r2SCAN gives SnAl₅Sr₃Ba₂ (P-6m2, #187) (remark: metallic, and in good metals electrons carry most of the heat) a B/G ratio of 1.68, a longitudinal sound velocity of 4.00 km s⁻¹, a transverse sound velocity of 2.30 km s⁻¹, an average sound velocity of 2.56 km s⁻¹, a Debye temperature (Θ_D) of 244 K and a κ_min of 0.49 W m-1 K-1.
r2SCAN predicts that Co₂HfSc (P4/mmm, #123) has an unsigned on-site spin magnetic moment (Sc, w/ SOC) of 0.29 μB, an unsigned on-site spin magnetic moment (Hf, w/ SOC) of 0.26 μB, an unsigned on-site spin magnetic moment (Co, w/ SOC) of 1.24 μB and a net spin magnetisation including spin-orbit coupling of 1.15 μB per formula unit.
r2SCAN predicts that Ga₄AuCu (P4/mmm, #123) has a volume per atom of 17.3 Å³ per atom.
r2SCAN predicts that MgRbCs₂H₅ (Immm, #71) has a nearest-neighbour bond length d(Mg–H) of 2.03 Å, a nearest-neighbour bond length d(Cs–H) of 2.94 Å and a nearest-neighbour bond length d(Rb–H) of 3.12 Å.
r²SCAN+U gives Fe₂Sr₃Ge₃O₁₂ (Ia-3d, #230) an elastic stiffness C11 of 245 GPa, an elastic stiffness C12 of 81.7 GPa and an elastic stiffness C44 of 66.0 GPa.
r²SCAN+rVV10 gives K6CdTe4 (P63mc) a nearest-neighbour bond length d(Cd–Te) of 2.86 Å and a nearest-neighbour bond length d(K–Te) of 3.40 Å.
r2SCAN gives Rh₂MgBiO₆ (R3, #146) a Bi 6s PDOS at E_F (states/eV/Bi atom) of 0.32, a Bi 6p PDOS at E_F (states/eV/Bi atom) of 0.089, a Rh 4d PDOS at E_F (states/eV/Rh atom) of 0.86 and an O 2p PDOS at E_F (states/eV/O atom) of 0.33.
r2SCAN gives MgIn3Sn3 (R-3) a plasma energy ħω_p of 6.04 eV, a Fermi velocity v_F (rms) of 8.92 ×10⁵ m/s, a ρ·λ of 12.9 ×10⁻¹⁶ Ω m², a minimum plasma energy ħω_p of 5.97 eV, a largest principal value of ω_p of 6.18 eV and a best-axis ρλ of 12.3 ×10⁻¹⁶ Ω m².